a-InGaZnO (In:Ga:Zn = 10:1:1), In atom (bonded to 5 O; to 6 O without the defect; 2.48 Å from the defect) at an O vacancy (charge 0; the missing O was bonded to 4 In; nearest metals In at 1.7 Å, In at 2.0 Å, In at 2.5 Å, In at 2.9 Å and Zn at 3.7 Å); DFT (r2SCAN) (remark: not checked against measurements; a learned potential made the glass; with the core hole its sign may differ); initial-state chemical shift of the In 1s binding energy from its mean in the defect-free film 0.04 eV; In 1s binding energy shift without final-state effects, relative to the same atom in the absence of the defect 0.38 eV
a-InGaO (In:Ga = 2:1), In atom (bonded to 6 O; to 5 O without the defect; 2.61 Å from the defect) at an O vacancy holding two H (charge +2; as one H on metal and a hydroxyl; the missing O was bonded to 2 In and 2 Ga; nearest metals Ga at 1.8 Å, Ga at 1.9 Å, In at 2.7 Å, In at 3.2 Å and Ga at 3.5 Å); DFT (r2SCAN) (remark: not checked against measurements; a learned potential made the glass; includes a lasting rearrangement of the glass; without the cell's charged background, about 0.2 eV higher per unit of positive charge; with the core hole its sign may differ); initial-state chemical shift of the In 1s binding energy from its mean in the defect-free film 0.13 eV; In 1s binding energy shift without final-state effects, relative to the same atom in the absence of the defect -0.39 eV
amorphous In-Zn oxide (In:Zn = 1:2), In atom (bonded to 5 O; 2.90 Å from the defect) at an O vacancy with one H 2.9 Å away (charge -1; as H on metal; the missing O was bonded to 1 In and 3 Zn; the metals nearest to the vacant site are Zn at 1.5 Å, Zn at 1.6 Å, Zn at 1.9 Å, In at 2.7 Å and In at 2.9 Å); DFT (r2SCAN) (remark: not checked against measurements; a learned potential made the glass; metals trap two of the electrons, and in HSE06 such forms are almost never as stable as charge +1; without the cell's charged background, about 0.2 eV higher per unit of positive charge; with the core hole its sign may differ); initial-state chemical shift of the In 1s binding energy from its mean in the defect-free film 0.26 eV; In 1s binding energy shift without final-state effects, relative to the same atom in the absence of the defect -0.01 eV
a-InGaZnO (In:Ga:Zn = 3:2:1), In atom (neighbours O at 2.04, 2.13, 2.22, 2.43 and 2.60 Å; H at 1.79 Å; nearest metal Ga at 3.14 Å; 1.79 Å from the defect) at interstitial H (charge -1; as H on metal; nearest metals In at 1.8 Å, Ga at 1.9 Å, Ga at 2.3 Å, In at 2.6 Å and Ga at 3.7 Å); DFT (r2SCAN) (remark: not checked against measurements; a learned potential made the glass; usually not the lowest form at this charge; includes a lasting rearrangement of the glass; without the cell's charged background, about 0.2 eV higher per unit of positive charge; with the core hole its sign may differ); initial-state chemical shift of the In 1s binding energy from its mean in the defect-free film 0.47 eV; In 1s binding energy shift without final-state effects, relative to the same atom in the absence of the defect 0.07 eV
a-InZnO (In:Zn = 2:1), In atom (bonded to 5 O; 3.90 Å from the defect) at interstitial H (charge +1; as a hydroxyl; nearest metals In at 2.6 Å, In at 2.6 Å, In at 2.7 Å, Zn at 2.8 Å and Zn at 2.9 Å); DFT (r2SCAN) (remark: not checked against measurements; a learned potential made the glass; without the cell's charged background, about 0.2 eV higher per unit of positive charge; with the core hole its sign may differ); initial-state chemical shift of the In 1s binding energy from its mean in the defect-free film -0.28 eV; In 1s binding energy shift without final-state effects, relative to the same atom in the absence of the defect 0.10 eV
a-InZnO (In:Zn = 5:1), In atom (neighbours O at 2.07, 2.13, 2.18 and 2.19 Å; H at 1.85 Å; nearest metal In at 3.15 Å; 1.85 Å from the defect) at an O vacancy holding two H (charge 0; as two H on metals; the missing O was bonded to 3 In; nearest metals In at 2.0 Å, In at 2.1 Å, In at 2.2 Å, In at 3.3 Å and Zn at 3.3 Å); DFT (r2SCAN) (remark: not checked against measurements; a learned potential made the glass; with the core hole its sign may differ); initial-state chemical shift of the In 1s binding energy from its mean in the defect-free film 0.63 eV; In 1s binding energy shift without final-state effects, relative to the same atom in the absence of the defect 0.48 eV
amorphous In2O3, In atom (bonded to 6 O; 2.34 Å from the defect) at interstitial H (charge -1; as a hydroxyl; nearest metals In at 2.3 Å, In at 2.7 Å, In at 2.7 Å, In at 2.8 Å and In at 3.1 Å); DFT (r2SCAN) (remark: not checked against measurements; a learned potential made the glass; it may ionize in a larger cell; metals trap two of the electrons, and in HSE06 such forms are almost never as stable as charge +1; includes a lasting rearrangement of the glass; without the cell's charged background, about 0.2 eV higher per unit of positive charge; with the core hole its sign may differ); initial-state chemical shift of the In 1s binding energy from its mean in the defect-free film 0.26 eV; In 1s binding energy shift without final-state effects, relative to the same atom in the absence of the defect -0.11 eV